Computed values

PBEsol+DMFT predicts that the (0 0 1) face of CaCo$_{4}$As$_{2}$ (P4$_{2}$/mnm, no. 136) (9.0 Å thick) has a computed VBM–CBM gap of 0.00 eV.
HSE12s predicts that the (11-20) face of ordered Zr$_{0.5}$Ti$_{0.5}$B$_{2}$ (P6/mmm, no. 191) (4.6 Å thick) has a computed VBM–CBM gap of 0.00 eV.
r²SCAN gives Co substituting for Ru (next to 7 Ru and 6 Si) in Ru5Si3 (Pbam) (1 in 20) a ΔE$_{sub}$ of 0.14 eV.
r2SCAN+D3(BJ) predicts that C substituting for Ga in beta-GaS (P63/mmc) (6.25% C) has a lattice parameter along the a axis of 3.559 Å, a c-axis lattice parameter of 15.32 Å, a ⟨d⟩ from the doped site to its 4 NNs of 1.986 Å and a relative variation of the volume per atom of -2.342 %.